{"compound": "a single Sb adatom at a close-packed step of Au(100)", "method": "transition-state theory on RPBE with r2SCAN+rVV10's prefactor", "remark": "the same calculation in r2SCAN+rVV10 missed its lab check on barriers", "hop frequency per pathway along the bottom of the step at 25 °C [s⁻¹]": 630000, "hop frequency per pathway along the bottom of the step at 100 °C [s⁻¹]": 1.3e+07, "hop frequency per pathway along the bottom of the step at 250 °C [s⁻¹]": 4.4e+08, "hop frequency per pathway along the bottom of the step at 400 °C [s⁻¹]": 3.1e+09}